Simulation summary

At the GGA-PBE level, a (110) slab of PbGe [F-43m] (6.8 Å film) shows a DOS near E_F (about ±0.2 eV) of 0.429 states/eV per atom.
According to GGA-PBEsol, the (111) surface of δ′-LiAl3 [Pm-3m] (9.3 Å film) (remark: doubtful) has a DOS near E_F (about ±0.2 eV) of 0.387 states/eV per atom.
According to GGA-PBE, a (0001) slab of TaSi [P63/mmc] (9.8 Å film) (remark: doubtful) has a DOS near E_F (about ±0.2 eV) of 0.424 states/eV per atom.
At the GGA-PBE level, the (11-20) surface of In2PAs [R-3m] (7.8 Å film) (remark: doubtful: the k-mesh, or the interpolation on it, may be too coarse) shows a DOS near E_F (about ±0.2 eV) of 0.447 states/eV per atom.
At the rev-vdW-DF2 level, a (110) slab of MoWGe2Si2 [C2/m] (12.2 Å film) shows a DOS near E_F (about ±0.2 eV) of 0.469 states/eV per atom.
At the GGA-PBE level, a film with its surfaces parallel to the (010) planes of VNb (about 14 Å thick ({110} on the underlying cubic axes)) shows a DOS near E_F (about ±0.2 eV) of 1.458 states/eV per atom.
According to r2SCAN meta-GGA, a film with its surfaces parallel to the (10-10) planes of MnSb (about 10 Å thick, with Bi for the outermost Sb) has a DOS near E_F (about ±0.2 eV) of 0.410 states/eV per atom, a spin polarization P close to the Fermi level of -11.62 % and a largest single-site spin moment (m_max) of 3.753 μ_B.
According to GGA-PBEsol, a (001) slab of MoSi2-type Au2Al (4.4 Å film) (remark: doubtful) has a DOS near E_F (about ±0.2 eV) of 0.369 states/eV per atom.
According to RPBE, the (10-10) surface of dhcp Pd [P63/mmc] (4.7 Å film) has a DOS near E_F (about ±0.2 eV) of 1.761 states/eV per atom.
According to GGA-PBEsol, a (010) slab of Ta2AsP [Imm2] (5.1 Å film) has a DOS near E_F (about ±0.2 eV) of 0.940 states/eV per atom.
At the GGA-PBEsol level, VTaF [Cm] shows a DOS near E_F (about ±0.2 eV) of 0.508 states/eV per atom and a mean magnitude of the group velocity on the Fermi surface of 3.785 10⁵ m/s.
At the SCC-DFTB (tight binding) level, Ag [R-3m] shows a DOS near E_F (about ±0.2 eV) of 0.341 states/eV per atom and a mean magnitude of the group velocity on the Fermi surface of 11.24 10⁵ m/s.
At the PBEsol+SOC level, a (001) film of WMo (about 13 Å thick ({110} on the underlying cubic axes), with Re for the outermost Mo) (remark: doubtful: the average over energy may be far from the value at the Fermi level itself, and can even change the other way) shows a DOS near E_F (about ±0.2 eV) of 0.708 states/eV per atom.
At the DFT-LDA level, a (11-20) slab of SnPbSb2 [P-6m2] (7.7 Å film) (remark: doubtful) shows a DOS near E_F (about ±0.2 eV) of 0.505 states/eV per atom.
According to GGA-PBEsol, a film with its surfaces parallel to the (111) planes of Cu (about 10 Å thick, with In for the outermost Cu) has a DOS near E_F (about ±0.2 eV) of 0.293 states/eV per atom.
At the GGA-PBE level, a (010) film of IrNiSi2 (about 12 Å thick (on the ordered crystal's own axes)) shows a DOS near E_F (about ±0.2 eV) of 0.363 states/eV per atom.
According to GGA-PBE, the (101) surface of Rh2Cu [I4/mcm] (7.3 Å film) has a DOS near E_F (about ±0.2 eV) of 1.609 states/eV per atom and a largest single-site spin moment (m_max) of 0.001 μ_B.
According to r2SCAN meta-GGA, a (110) slab of Al2CuCo [P4/mmm] (12.2 Å film) has a DOS near E_F (about ±0.2 eV) of 0.348 states/eV per atom, a spin polarization P close to the Fermi level of -2.56 % and a largest single-site spin moment (m_max) of 1.213 μ_B.
According to GGA-PBE, a (100) slab of TaTiSi2 [Immm] (5.4 Å film) (remark: doubtful) has a DOS near E_F (about ±0.2 eV) of 0.831 states/eV per atom.
According to optB88-vdW, bcc Fe [Im-3m] has a DOS near E_F (about ±0.2 eV) of 0.964 states/eV per atom, a mean magnitude of the group velocity on the Fermi surface of 3.965 10⁵ m/s, a spin polarization P close to the Fermi level of 45.27 % and a largest single-site spin moment (m_max) of 2.213 μ_B. In experiments on Fe (Im-3m), the ordered moment is 2.18 μB (for Fe, net of 3d and 4s parts, neutron diffraction).
At the rev-vdW-DF2 level, an atomically thin sheet of Fe2SeTe [P4mm] (2 layers) shows a DOS near E_F (about ±0.2 eV) of 0.693 states/eV per atom, a spin polarization P close to the Fermi level of -1.44 % and a largest single-site spin moment (m_max) of 1.760 μ_B.
At the GGA-PBE level, a (100) slab of FeNiKAs2 [I-4m2] (3.8 Å film) (remark: doubtful) shows a DOS near E_F (about ±0.2 eV) of 0.955 states/eV per atom.
At the r2SCAN+D3(BJ)+SOC level, CsCl-type AlRu shows a DOS near E_F (about ±0.2 eV) of 0.761 states/eV per atom and a mean magnitude of the group velocity on the Fermi surface of 5.634 10⁵ m/s.
According to DFT-LDA, an atomically thin sheet of Bi3Se4 [R-3m] (2 layers) has a DOS near E_F (about ±0.2 eV) of 0.358 states/eV per atom.
According to GGA-PBE, a film with its surfaces parallel to the (101) planes of Mn2BaP2 (about 7 Å thick, with Sb for the outermost P) has a DOS near E_F (about ±0.2 eV) of 0.761 states/eV per atom, a spin polarization P close to the Fermi level of -26.38 % and a largest single-site spin moment (m_max) of 2.890 μ_B.
According to GGA-PBEsol, CsCl-type ScMg has a DOS near E_F (about ±0.2 eV) of 1.237 states/eV per atom and a mean magnitude of the group velocity on the Fermi surface of 3.069 10⁵ m/s.
According to r2SCAN meta-GGA, a (100) slab of D022 Ni3V [I4/mmm] (3.5 Å film) has a DOS near E_F (about ±0.2 eV) of 1.426 states/eV per atom.
At the DFT-LDA level, a (001) slab of MnP-type RhGe (9.7 Å film) shows a DOS near E_F (about ±0.2 eV) of 0.544 states/eV per atom.
According to GGA-PBEsol, the (11-20) surface of WP [P-6m2] (4.8 Å film) has a DOS near E_F (about ±0.2 eV) of 0.292 states/eV per atom.
According to WC, a (001) slab of rock-salt HfC (7.0 Å film) has a DOS near E_F (about ±0.2 eV) of 0.165 states/eV per atom.
At the GGA-PBEsol level, a (001) slab of CrB-type CaSi [Cmcm] (3.9 Å film) shows a DOS near E_F (about ±0.2 eV) of 1.222 states/eV per atom.
According to GGA-PBEsol, a (10-11) slab of PtAs2 [P-3m1] (15.7 Å film) has a DOS near E_F (about ±0.2 eV) of 0.475 states/eV per atom.